Computed values

- SrMg2Sn2 (P4/nmm): HISS D(E) averaged from about 0.4 eV below to about 0.4 eV above EF 0.180 states/eV per atom
- V8Ga2C3N3 (P-3m1): MS-PBEl D(E) averaged from about 0.4 eV below to about 0.4 eV above EF 0.608 states/eV per atom
- Pd3Cu2In (C2/m): HSEsol D(E) averaged from about 0.4 eV below to about 0.4 eV above EF 0.213 states/eV per atom
- Mg3Pt12Ag (P4/mmm), neutral Mg-on-Pt antisite (site 3 of 5), 32-atom cell: r2SCAN+SOC D(E) averaged from about 0.4 eV below to about 0.4 eV above EF 0.711 states/eV per atom
- Pd15AuIn4 (P4/mmm): r2SCAN-L D(E) averaged from about 0.4 eV below to about 0.4 eV above EF 0.799 states/eV per atom
- Mg3RhPt2In3 (P31m), neutral In-on-Pt antisite, 54-atom cell: SCAN+rVV10 D(E) averaged from about 0.4 eV below to about 0.4 eV above EF 0.383 states/eV per atom
- MgSc3Fe8 (R3m): GGA-PBEsol D(E) averaged from about 0.4 eV below to about 0.4 eV above EF 0.905 states/eV per atom, spin polarisation in the vicinity of the Fermi level -2.30 %, maximum site-projected spin moment 1.607 μ_B
- La3Ir7Cu2 (C2/m), neutral Ir monovacancy (7-fold site), 36-atom host supercell: HSE D(E) averaged from about 0.4 eV below to about 0.4 eV above EF 0.466 states/eV per atom
- PtAlO4 (I4_1md), neutral Pt monovacancy, 24-atom host supercell: HSE D(E) averaged from about 0.4 eV below to about 0.4 eV above EF 0.369 states/eV per atom
- CaZn3Ga (I4mm), Li on the Ga site, substitution level 1/5: r2SCAN+D3(BJ)-ATM+SOC D(E) averaged from about 0.4 eV below to about 0.4 eV above EF 0.406 states/eV per atom
- Cr2NiB2 (P4/mbm), N on the B site, substitution level 1/16: BLYP D(E) averaged from about 0.4 eV below to about 0.4 eV above EF 0.776 states/eV per atom
- TiNb2Mo3 (P4/mmm), Ta substituting for Nb, 1 in 8: HSE12 D(E) averaged from about 0.4 eV below to about 0.4 eV above EF 0.866 states/eV per atom
- ZrWN2 (P-6m2), H on the N site (next to 2 W and 3 Zr), substitution level 1/16: SG4 D(E) averaged from about 0.4 eV below to about 0.4 eV above EF 0.367 states/eV per atom
- Y3ScO (Pm-3m), neutral Sc interstitial, 35-atom cell: r2SCAN+SOC D(E) averaged from about 0.4 eV below to about 0.4 eV above EF 1.040 states/eV per atom
- RuCo5Ni4 (Pm), Mn substituting for Co (site 3 of 5), 10% Mn: HISS D(E) averaged from about 0.4 eV below to about 0.4 eV above EF 0.256 states/eV per atom, spin polarisation in the vicinity of the Fermi level -24.45 %, net spin magnetic moment per cell 31.86 μ_B, maximum site-projected spin moment 3.987 μ_B
- Ba2Ga7Sn (P-4m2): GGA-PBEsol (remark: doubtful) D(E) averaged from about 0.4 eV below to about 0.4 eV above EF 0.308 states/eV per atom
- Ta5NbRu6 (C2/m): mBEEF D(E) averaged from about 0.4 eV below to about 0.4 eV above EF 0.648 states/eV per atom
- HfRh6Ge3P (P-6m2), Sn on the Ge site, substitution level 1/9: optB88-vdW D(E) averaged from about 0.4 eV below to about 0.4 eV above EF 0.467 states/eV per atom
- TaW2MoP4 (P3m1), S substituting for P (next to 3 Mo and 3 W), 1 in 16: GGA-PBEsol D(E) averaged from about 0.4 eV below to about 0.4 eV above EF 0.409 states/eV per atom
- MgLa2Ni4Ge3 (P-4m2): r²SCAN D(E) averaged from about 0.4 eV below to about 0.4 eV above EF 0.692 states/eV per atom
- Mo2P3 (P-6m2), Te on the P site (6-fold site), substitution level 1/21: LDA D(E) averaged from about 0.4 eV below to about 0.4 eV above EF 0.291 states/eV per atom
- YRhSb (F-43m), Lu on the Y site, substitution level 1/8: vdW-DF2 D(E) averaged from about 0.4 eV below to about 0.4 eV above EF 0.937 states/eV per atom
- Hf3TaS2Te6 (P2/m): OFR2 D(E) averaged from about 0.4 eV below to about 0.4 eV above EF 0.393 states/eV per atom
- Zr6C2NSe3 (C2/m), Cl on the Se site (site 1 of 2), substitution level 1/9: HSE D(E) averaged from about 0.4 eV below to about 0.4 eV above EF 0.356 states/eV per atom
- MgZr3Pd12 (P4/mmm): r2SCAN+SOC D(E) averaged from about 0.4 eV below to about 0.4 eV above EF 0.347 states/eV per atom
- Ta4NbW11 (P-4m2), Hf substituting for W (site 2 of 7), 9.09% Hf: optPBE-vdW D(E) averaged from about 0.4 eV below to about 0.4 eV above EF 0.639 states/eV per atom
- CrSb3SeS7 (R3m): revTPSS D(E) averaged from about 0.4 eV below to about 0.4 eV above EF 0.295 states/eV per atom, spin polarisation in the vicinity of the Fermi level -5.21 %, maximum site-projected spin moment 2.488 μ_B
- La6Sc3CoPt5 (Cmmm), close pair: GGA-PBEsol D(E) averaged from about 0.4 eV below to about 0.4 eV above EF 0.988 states/eV per atom, pair interaction energy E_int (negative values indicate attraction) 0.038 eV
- Y2Co2Zn (Immm): r²SCAN D(E) averaged from about 0.4 eV below to about 0.4 eV above EF 0.736 states/eV per atom
- Ba2CaBiO6 (R-3), Cd on the Ca site, substitution level 1/4: r2SCAN+SOC D(E) averaged from about 0.4 eV below to about 0.4 eV above EF 0.823 states/eV per atom
- ZrTa2N (P4/nmm), C on the N site, substitution level 1/8: GGA-PBEsol D(E) averaged from about 0.4 eV below to about 0.4 eV above EF 0.635 states/eV per atom
- Sc2Te (I4/mmm), Y substituting for Sc (5-fold site), 1 in 20: GGA-PBEsol D(E) averaged from about 0.4 eV below to about 0.4 eV above EF 0.910 states/eV per atom